First-principles data

When AgCuAl₂ (space group P4mm, #99) (uniaxial strain ∥ [100]: +1.5%) is calculated with PET-OMat-S (machine-learned potential), the volume per atom is 15.4 Å^3/atom.
We ran BLYP on Al₂GaN₃ (space group P3m1, #156) (remark: doubtful: it includes the strain energy of another functional's geometry) and found that its enthalpy of formation is -1.34 eV atom⁻¹.
When Sr₂MnF₆ (space group Cmce, #64) is calculated with PBE+U, the net spin moment is 0.00 μ_B/atom.
We ran PET-OMat-S (machine-learned potential) on RuNiCu₂ (space group P4/mmm, #123) and found that its bulk modulus B0 is 166 GPa.